First-principles data

hexagonal Mg3Ir2RhIn3 (space group P-62m)
functional: r2SCAN+SOC
electronic density of states near the Fermi level (within about 0.2 eV): 0.384 states/eV per atom

monoclinic Ga4Al2P3As3 (space group Pm), Se on the P site (Se_P) (site 1 of 3), 1 out of 6
functional: SevenNet-l3i5 (machine-learned potential)
ΔE_sub: -0.22 eV

ZrTiSe2Te2, Sc on the Zr site (Sc_Zr) in a sheet, 1 out of 12
functional: HSEsol
maximum atom-resolved spin moment: 0.137 Bohr magnetons

monoclinic Na2US3 (space group C2/m), (0 1 0) surface, 11.9 Å thick film
functional: r2SCAN
ionization potential: 4.18 eV